gas-phase reaction ZrCp2Me2 + HF → ZrCpMe2F + CpH by CCSD(T)//PBE0-D3(BJ) (remark: not checked against measurements; the barrier from the reactants' complex may be much higher) => activation enthalpy at 298 K (one step, from separated reactants) 79.8 kJ/mol
protolytic elimination of HCl from MoCl$_4$ + HI to form MoCl$_3$I in the gas phase by PW6B95-D3(BJ)//ωB97X-D3(BJ) (remark: the same calculation in ωB97M-V missed its lab check on activation energies) => activation enthalpy at 298 K (from separated reactants, triplet path) 50.9 kJ/mol